First-principles data

HSEsol gives Mg$_2$YSi$_2$ (No. 123) (-0.8% biaxial strain in the (001) plane) (remark: without LO-TO splitting) a highest optical phonon frequency at Γ of 498 cm^-1.
PET-OMat-S (machine-learned potential) predicts that La$_4$Pd$_3$PtBi$_4$ (No. 215) (remark: without LO-TO splitting) has a highest optical phonon frequency at Γ of 135 cm^-1.